Crystal	System	Functional	Remark	Result
Si dangling bond back-bonded to three Si atoms near the SiO$_2$/Si(001) interface	0.7 Å into the Si from interface 2, total charge +1, reaction: Si-H + H on an anion → bare Si + H2	HISS	one path at one site in one model; an end point may not be fully relaxed; the reactants have a lower arrangement; the same calculation in HSE06 missed its lab check	forward barrier 0.49 eV; reaction energy (final less initial state) 0.16 eV
C dangling bond back-bonded to three Si atoms near the interface of SiO$_2$ on the polar (0001) and (000-1) faces of 4H-SiC	0.8 Å into the 4H-SiC from interface 2, the C face, (000-1), of 4H-SiC against SiO2, total charge 0, reaction: C• + H2 → C-H + H	LC-ωPBE	one path at one site in one model; the same calculation in HSE06 missed its lab check	forward barrier 0.11 eV